DFT (r2SCAN) gives a neutral Al vacancy (site 1 of 3) in Y4PtAl3 in Pmm2 (32-atom cell) an average displacement of first-nearest-neighbor atoms away from the defect site of -0.047 Å and a largest host-atom relaxation distance of 0.124 Å.

DFT (r2SCAN) gives neutral Tl_Zr in monoclinic Tl₂PbZrS₄ in C2/c, No. 15 (supercell size: 32 atoms) an average displacement of first-nearest-neighbor atoms away from the defect site of 0.155 Å and a largest host-atom relaxation distance of 0.229 Å.

DFT (r2SCAN) gives neutral As_Ni (10-fold site) in tetragonal TiNi₅As in P4/mmm, No. 123 (supercell size: 28 atoms) an average displacement of first-nearest-neighbor atoms away from the defect site of 0.047 Å and a largest host-atom relaxation distance of 0.159 Å.

DFT (r2SCAN) gives neutral V_Zn in cubic RhAuCuZn in F-43m, No. 216 (supercell size: 32 atoms) an average displacement of first-nearest-neighbor atoms away from the defect site of -0.068 Å and a largest host-atom relaxation distance of 0.121 Å.

DFT (r2SCAN) gives a neutral Hf vacancy in MgHfNi4 in F-43m (24-atom cell) an average displacement of first-nearest-neighbor atoms away from the defect site of -0.034 Å and a largest host-atom relaxation distance of 0.414 Å.

DFT (PBEsol) predicts that a neutral Pt-on-Ni antisite (next to 6 Ni and 6 Pt) in NiPt in P2/m (36-atom cell) has an average displacement of first-nearest-neighbor atoms away from the defect site of 0.039 Å and a largest host-atom relaxation distance of 0.057 Å.

DFT (r2SCAN) predicts that neutral Si_Mg (site 2 of 2) in tetragonal Mg₂YSi₂ in P4/mmm, No. 123 (supercell size: 30 atoms) has an average displacement of first-nearest-neighbor atoms away from the defect site of -0.064 Å and a largest host-atom relaxation distance of 0.173 Å.

DFT (r2SCAN) predicts that neutral V_Ge (site 3 of 10) in trigonal Ge₁₀Si₃C₃ in P3m1, No. 156 (supercell size: 48 atoms) (remark: doubtful: a label or description may not fit the structure that was computed) has an average displacement of first-nearest-neighbor atoms away from the defect site of -0.507 Å.

DFT (r2SCAN) predicts that neutral V_In (next to 4 In, 7 Mg and 1 Zn) in triclinic Mg₄ZnIn₅ in P-1, No. 2 (supercell size: 30 atoms) has an average displacement of first-nearest-neighbor atoms away from the defect site of -0.072 Å and a largest host-atom relaxation distance of 0.343 Å.

r2SCAN+D3(BJ) gives neutral S_Se in trigonal Hf₂S₃Se in P3m1, No. 156 (supercell size: 24 atoms) an average displacement of first-nearest-neighbor atoms away from the defect site of -0.023 Å and a largest host-atom relaxation distance of 0.024 Å.

DFT (r2SCAN) gives neutral Ag_Mg in tetragonal MgPd₂Ag in P4/mmm, No. 123 (supercell size: 32 atoms) an average displacement of first-nearest-neighbor atoms away from the defect site of 0.016 Å and a largest host-atom relaxation distance of 0.031 Å.

DFT (r2SCAN) predicts that a neutral Y vacancy (next to 3 Sb and 3 Te) in Y6Sb2AsTe3 in P-1 (36-atom cell) has an average displacement of first-nearest-neighbor atoms away from the defect site of -0.043 Å and a largest host-atom relaxation distance of 0.078 Å.

DFT (r2SCAN) gives neutral Bi_Te (6-fold site) in monoclinic BiTeO₄ in Cc, No. 9 (supercell size: 24 atoms) an average displacement of first-nearest-neighbor atoms away from the defect site of 0.160 Å and a largest host-atom relaxation distance of 0.245 Å.

r2SCAN+rVV10 predicts that neutral Ni_Re in trigonal NiRe₂O₈ in P-3m1, No. 164 (supercell size: 33 atoms) has an average displacement of first-nearest-neighbor atoms away from the defect site of -0.083 Å and a largest host-atom relaxation distance of 0.510 Å.

DFT (r2SCAN) predicts that neutral V_Si (4-fold site) in triclinic Pt₂GeSi₂ in P-1, No. 2 (supercell size: 30 atoms) has an average displacement of first-nearest-neighbor atoms away from the defect site of 0.061 Å and a largest host-atom relaxation distance of 0.118 Å.

DFT (r2SCAN) gives neutral In_Au (11-fold site) in trigonal CoPdAu₂In in P3m1, No. 156 (supercell size: 30 atoms) an average displacement of first-nearest-neighbor atoms away from the defect site of 0.019 Å and a largest host-atom relaxation distance of 0.106 Å.